Calculated properties

transition-state theory on r2SCAN+rVV10 predicts that the reaction Ru(EtCp)(dmpd) → C14H19Ru* + H* (by C-H scission; Ru(EtCp)(dmpd) = (2,4-dimethylpentadienyl)(ethylcyclopentadienyl)ruthenium) on W (110), bare (1.13 nm² cell, gas at 10 Pa) (remark: this method missed its lab check on sticking probabilities; crowded by its periodic images; from a constrained structure, not a true saddle; the adsorbed molecule has a nearly broken bond; with estimated vibrations) has a log10 of the prefactor of the reaction from the adsorbed state in s⁻¹ at 250 °C of 14.5 and a log10 of the rate constant from the adsorbed state in s⁻¹ at 250 °C of -6.3.
transition-state theory on r2SCAN+rVV10 gives the reaction [C5H7O2]* + Mo(NtBu)2(NMe2)2 → NMe2* + [C5H7O2]Mo(NtBu)2(NMe2)* (Mo(NtBu)2(NMe2)2 = bis(tert-butylimido)bis(dimethylamido)molybdenum) at a full inhibitor layer of acetylacetone (enol) (bound by Hacac → C5H7O2* + ½ H2; 3.4 per nm²), less one molecule per cell, on TiN(100) (clean surface) (1.78 nm² cell, gas at 10 Pa) (remark: not checked against measurements; an unconfirmed saddle; with estimated vibrations) a log10 of the prefactor of the reaction from the adsorbed state in s⁻¹ at 250 °C of 8.6 and a log10 of the rate constant from the adsorbed state in s⁻¹ at 250 °C of -18.6.
transition-state theory on r2SCAN+rVV10 predicts that the reaction Mo(CO)6 → MoC6O6(NH2)* (in which the surface's Si-N bond parts, with what it took from the surface in brackets) at a full inhibitor layer of pivalic acid (bound by tBuCOOH + NH2* → C5H9O2* + NH3; 3.4 per nm²) on a-Si3N4 with 4.3 NH2/nm² and 4.3 NH/nm² (1.16 nm² cell, gas at 10 Pa) (remark: not checked against measurements; from a constrained structure, not a true saddle; its edge-sharing tetrahedra may be unusually reactive; one patch of a glass that a learned potential made; the slab has a lower form; with estimated vibrations) has a log10 of the prefactor of the reaction from the adsorbed state in s⁻¹ at 250 °C of 12.2 and a log10 of the rate constant from the adsorbed state in s⁻¹ at 250 °C of -35.5.
transition-state theory on r2SCAN+rVV10 predicts that the reaction O-H* + Ru(acac)2(CO)2 → O-Ru(acac)(CO)2* + Hacac (Ru(acac)2(CO)2 = bis(acetylacetonato)dicarbonylruthenium) at a full inhibitor layer of bis(dimethylamino)dimethylsilane (bound by SiMe2(NMe2)2 + H* → SiC4H12N* + C2H7N; 2.1 per nm²) on amorphous SiO2 surface with an OH density of 4.1 nm⁻² (1.45 nm² cell, gas at 10 Pa) (remark: not checked against measurements; a structure isn't fully relaxed; from a constrained structure, not a true saddle; one patch of a glass that a learned potential made; the slab has a lower form; the top may be a constrained point on the way into the layer; with estimated vibrations) has a log10 of the prefactor of the reaction from the adsorbed state in s⁻¹ at 250 °C of 11.0 and a log10 of the rate constant from the adsorbed state in s⁻¹ at 250 °C of -11.8.
transition-state theory on r2SCAN+rVV10 gives the reaction [C6H6N]* + AlMe3 → Me* + [C6H6N]AlMe2* (AlMe3 = trimethylaluminium) at a full inhibitor layer of aniline (bound by aniline → C6H6N* + ½ H2; 1.9 per nm²) on bare Ru(0001) (1.57 nm² cell, gas at 10 Pa) (remark: not checked against measurements; a higher saddle may lie on the way; from a constrained structure, not a true saddle; with estimated vibrations) a log10 of the prefactor of the reaction from the adsorbed state in s⁻¹ at 250 °C of 13.1 and a log10 of the rate constant from the adsorbed state in s⁻¹ at 250 °C of 8.8.
transition-state theory on r2SCAN+rVV10 predicts that the reaction Hf(NMe2)4 → Hf(NMe2)3* + NMe2* (Hf(NMe2)4 = tetrakis(dimethylamido)hafnium) at a full inhibitor layer of (dimethylamino)trimethylsilane (bound by SiMe3(NMe2) → SiC4H12N* + CH3*; 0.9 per nm²) on clean a-Al2O3 surface (1.11 nm² cell, gas at 10 Pa) (remark: not checked against measurements; an unconfirmed saddle; one patch of a glass that a learned potential made; with estimated vibrations) has a log10 of the prefactor of the reaction from the adsorbed state in s⁻¹ at 250 °C of 8.7 and a log10 of the rate constant from the adsorbed state in s⁻¹ at 250 °C of -4.4.
transition-state theory on r2SCAN+rVV10 predicts that the reaction MoO2Cl2 → MoO2Cl* + Cl* at a full inhibitor layer of trimethoxy(propyl)silane (bound by Si(nPr)(OMe)3 → SiC5H13O2* + CH2O* + ½ H2; 2.0 per nm²) on Mo (110), bare (1.54 nm² cell, gas at 10 Pa) (remark: not checked against measurements; from a constrained structure, not a true saddle; the adsorbed precursor is ionized, so this holds only at about one per cell; the inhibitors move aside, over an unknown barrier; the top may be a constrained point on the way into the layer; with estimated vibrations) has a log10 of the prefactor of the reaction from the adsorbed state in s⁻¹ at 400 °C of 12.2 and a log10 of the rate constant from the adsorbed state in s⁻¹ at 400 °C of 8.0.